Computed values

We ran r2SCAN on Mn5 Mo1 Ti4 [P4/mmm] and found that its formation enthalpy is -0.07 eV atom⁻¹.
When Ni5 Pt4 [C2/m] is calculated with r2SCAN, the slope of ln(magnetic moment) vs. ln(volume) is 0.66 and the B is 228 GPa.